Computed values

Formula  Space group  Case  Method  Remark  CBM depth below vacuum [eV]  expt.
trigonal AlGa₅N₆  No. 157  (101̄0) face, 9.6 Å thick layer  DFT (r2SCAN)  -  3.78  -
rock-salt ZnO  Fm-3m  (110) surface, 12.1 Å film  DFT (PBEsol)  -  5.18  ZnO (P63mc): electron affinity = 4.2 eV
phenacite-type germanium nitride  -  (0001) face, 6.2 Å thick layer  DFT (PBE)  -  4.96  -
hexagonal TiSiC₂  No. 186  (101̄0) face, 11.2 Å thick layer  DFT (PBE)  -  4.30  -
tetragonal Ga₃P₂As  No. 119  (1 0 0) face, 7.8 Å thick layer  MS2  -  4.15  -
rhombohedral AuLaO₂  No. 166  (112̄0) face, 5.8 Å thick layer  PBEsol+D3  -  1.54  -
MgZnO2  R-3m  (11-20) surface, 7.6 Å film  DFT (LDA)  -  3.98  -
rhombohedral GeBiSbSe₄  No. 160  two-dimensional crystal, layer number N = 1  rev-vdW-DF2  doubtful  5.85  -
HfTiO4  P21/m  (010) surface, 3.6 Å film  DFT (PBEsol)  -  4.06  -
wurtzite MgTe  P63mc  (10-10) surface, 4.0 Å film  PBE+D3(BJ)  -  2.96  -
chromium(III) oxychloride  -  two-dimensional crystal  r²SCAN+rVV10  -  4.78  -
trigonal CuAgCl₂  No. 156  (112̄0) face, 3.9 Å thick layer  DFT (PBEsol)  -  3.81  -